Calculations on an As dangling bond, one As, one Ga and one In backbond, near the Al<sub>2</sub>O<sub>3</sub>/In<sub>0.5</sub>Ga<sub>0.5</sub>As(001) interface with As-terminated In<sub>0.5</sub>Ga<sub>0.5</sub>As (1.3 Å into the In0.5Ga0.5As from interface 1, the upper As-terminated (001) face of In0.5Ga0.5As against Al2O3, total charge 0, reaction: As• + H2 → As-H + H) with LC-ωPBE (remark: one path at one site in one model; the dangling bond's spin starts on another atom; the released atom ends up bonded, not free; the reactants have a lower arrangement; not checked against measurements) yield a ΔE‡ (forward) of 1.32 eV.
With r²SCAN, we obtain for a Si dangling bond (three O back bonds) near the SiO<sub>2</sub>/Si(001) interface (model 2) (2.6 Å into the amorphous SiO2 from interface 1, total charge 0, reaction: Si-H + NH3 → Si-NH2 + H2) (remark: one path at one site in one model; not checked against measurements) a ΔE‡ (forward) of 2.17 eV, a backward barrier of 2.36 eV and a ΔE = E<sub>final</sub> − E<sub>initial</sub> of -0.19 eV.
With RPBE, we obtain for an N dangling bond (backed by two Si) near the interface of Si<sub>2</sub>N<sub>2</sub>O on Si(001) (0.9 Å into the amorphous Si2N2O from interface 1, total charge 0, reaction: N-H → bare N + H in a nearby bond) (remark: one path at one site in one model; the bonds that change differ from those named; not checked against measurements) a ΔE‡ (forward) of 2.30 eV, a backward barrier of 1.75 eV and a ΔE = E<sub>final</sub> − E<sub>initial</sub> of 0.55 eV.
Calculations on near-interface regular oxygen atom, a-Al<sub>2</sub>O<sub>3</sub> on a-InGaZnO<sub>4</sub> (5.1 Å into the amorphous Al2O3 from interface 1, total charge +1, reaction: O-H → H on another O, sought towards the channel's middle) with HSE06 (remark: one path at one site in one model; not checked against measurements) yield a ΔE‡ (forward) of 0.57 eV, a backward barrier of 0.82 eV and a ΔE = E<sub>final</sub> − E<sub>initial</sub> of -0.24 eV.